DFT-PBE predicts that monoclinic ordered Mg0.8Zn0.2O (C2/m, monoclinic) (remark: doubtful: it includes the strain energy of another functional's geometry) has a formation energy of -2.44 eV/atom.
r²SCAN+D3(BJ) predicts that monoclinic zinc metatitanate (ZnTiO3) (C2/m, monoclinic) (remark: doubtful) has a m_e* of 0.91 m0.
DFT-PBEsol predicts that the (010) surface of CsI3 (Pnma) (10.2 Å film) has a nearest-neighbor distance averaged over all atoms of 3.129 Å, a film thickness (nucleus to nucleus) of 6.903 Å and a minimum interatomic distance of 2.883 Å.
HSE06+D3(BJ) gives a (11-20)-oriented hexagonal ordered Sr0.5Ca0.5O surface (P-6m2, hexagonal) (film thickness 3.4 Å) an ionization potential of 2.45 eV.